DFT results

Formula; Case; Method; Remark; Result
O-deficient, Tb-doped monoclinic Hf0.5Zr0.5O2 (P21/c), 12.5% of cation sites holding Tb and 3.12% of O sites empty for charge neutrality; σ = 0, single SQS configuration, Hf14Zr14Tb4O62; DFT-PBEsol; -; "εr^S (static, mean) 19.2; minimum principal static dielectric constant (clamped, constant strain) 16.5; intermediate principal low-frequency dielectric constant at constant strain, ionic plus electronic 19.7; largest principal static εr at constant strain 21.5"
tetragonal P42/nmc phase of Hf0.5Zr0.5O2 with La (3.12% of cation sites) and Ga (3.12% of cation sites), charge-balanced by vacancies on 1.56% of the O sublattice; σ = 0, single SQS configuration, Hf15Zr15LaGaO63; DFT-PBEsol; "the same calculation in r2SCAN+rVV10 missed its lab check; the tetragonal cell is distorted, and is tetragonal only on average; the cell is held, and may deform if free; linear only in small fields"; "εr^S (static, mean) 47.7; minimum principal static dielectric constant (clamped, constant strain) 21.8; intermediate principal low-frequency dielectric constant at constant strain, ionic plus electronic 50.1; largest principal static εr at constant strain 71.2"
O-deficient, Mg-doped monoclinic Hf0.5Zr0.5O2 (P21/c), 3.12% of cation sites holding Mg and 1.56% of O sites empty for charge neutrality; epitaxially strained to the (001) plane of the polar phase at -2% biaxial strain, in its own lowest-energy orientation, single Zr16Hf15MgO63 SQS; DFT (r2SCAN); not checked against measurements; "εr^S (static, mean) 17.7; zero-frequency out-of-plane permittivity, strain-clamped, with the long axis along the film normal and an in-plane twofold axis 15.3; ⟨ε∞⟩ 4.67; minimum principal static dielectric constant (clamped, constant strain) 14.9; intermediate principal low-frequency dielectric constant at constant strain, ionic plus electronic 18.7; largest principal static εr at constant strain 19.4"
O-deficient, Ga-doped monoclinic ZrO2 (P21/c), 6.25% of cation sites holding Ga and 1.56% of O sites empty for charge neutrality; epitaxially strained to the (001) plane of the polar phase at +3% biaxial strain, in its own lowest-energy orientation, single Zr30Ga2O63 SQS; DFT-PBEsol; not checked against measurements; "εr^S (static, mean) 20.6; static permittivity normal to the film at fixed strain, with its long axis in the film's plane and its twofold axis in the film's plane 22.5; ⟨ε∞⟩ 5.20; minimum principal static dielectric constant (clamped, constant strain) 17.7; intermediate principal low-frequency dielectric constant at constant strain, ionic plus electronic 21.2; largest principal static εr at constant strain 22.8"
Ba-doped SrTiO3 perovskite (1 Ba replacing Sr per 4 f.u.); (110) film at -2% biaxial strain, space group Pmm2, pseudocubic axes a ≤ b, single domain at 0 K and fixed strain; DFT-PBEsol; "the same calculation in r2SCAN+rVV10 missed its lab check; functionals disagree over twofold along one direction; functionals disagree on how polar it is; for one orientation of the dopants; the cell is polar, so this may be a frozen ferroelectric's response; omits the quantum motion that keeps real SrTiO3 non-polar"; "avg. static dielectric constant κ 127; static out-of-plane permittivity 115; static relative permittivity along the a axis 126; static κ along the b axis 126; static k value in the c direction 127"
P21/c Hf0.25Zr0.75O2 with 6.25% of the cations replaced by Ge; σ = 0, single SQS configuration, Zr23Hf7Ge2O64; hybrid DFT (HSE06); -; "εr^S (static, mean) 19.0; minimum principal static dielectric constant (clamped, constant strain) 16.5; intermediate principal low-frequency dielectric constant at constant strain, ionic plus electronic 19.4; largest principal static εr at constant strain 21.0"
rutile TiO2 with 1 Sc for Ti and 1 Ta for Ti in 16 formula units; lowest arrangement found, stress-free, space group Fmm2, the ideal rutile cell's axes a ≤ b, single domain at 0 K and fixed strain; DFT-PBEsol; "the same calculation in r2SCAN+rVV10 missed its lab check; a very soft mode makes the permittivity uncertain along one axis; functionals disagree over twofold along one direction; functionals disagree on how polar it is; the cell is polar, so this may be a frozen ferroelectric's response; undoped rutile TiO2 comes out much too soft"; "avg. static dielectric constant κ 550; static relative permittivity along the a axis 710; static κ along the b axis 710; static k value in the c direction 248"
tetragonal Hf0.25Zr0.75O2 (P42/nmc) whose O sites are 3.12% vacant, uncompensated; σ = 0, single SQS configuration, Zr24Hf8O62; DFT (LDA); the same calculation in r2SCAN+rVV10 missed its lab check; "εr^S (static, mean) 44.1; minimum principal static dielectric constant (clamped, constant strain) 20.0; intermediate principal low-frequency dielectric constant at constant strain, ionic plus electronic 55.9; largest principal static εr at constant strain 56.5"